r2SCAN+rVV10 run on SrCdSb2 (Pnma) finished: enthalpy of formation = -0.70 eV per atom
DFT (r2SCAN) run on FrAtBr (P4mm) finished: enthalpy of formation = -1.28 eV per atom